[r2SCAN meta-GGA] low-density a-InGaZnO₄ model with ρ = 5.24 g·cm⁻³, Ga atom (bonded to 4 O; 3.05 Å from the defect) at an O vacancy (charge +2; the missing O was bonded to 2 Ga and 1 Zn; nearest metals Zn at 2.8 Å, Ga at 3.0 Å, Ga at 3.1 Å, Ga at 3.1 Å and Zn at 3.1 Å) (remark: such values missed their lab check; a learned potential made the glass; includes a lasting rearrangement of the glass): quadrupole interaction constant C_Q of the ⁷¹Ga nucleus = -21.0 MHz, quadrupole asymmetry parameter η = 0.38
[LAK on r2SCAN geometries] amorphous In-Ga-Zn oxide (In:Ga:Zn = 2:2:1), Ga atom (bonded to 4 O at 1.82 to 1.91 Å), defect-free, quenched sample 8 (remark: such values missed their lab check; a learned potential made the glass): quadrupole interaction constant C_Q of the ⁷¹Ga nucleus = -18.8 MHz